Calculated properties

hexagonal Cu$_{2}$InMg (space group P6$_{3}$/mmc), V$_\text{Cu}^{0}$ defect, 32-atom simulation cell, with respect to the elemental phases | DFT-LDA (remark: doubtful: it includes the strain energy of another functional's geometry) | formation energy 0.72 eV
trigonal Mo$_{2}$P$_{7}$Ta$_{3}$W$_{2}$ (space group P3m1), B$_\text{i}^{0}$ defect, 42-atom simulation cell, with respect to the elemental phases | MACE-MPA-0 (machine-learned potential) | formation energy 0.63 eV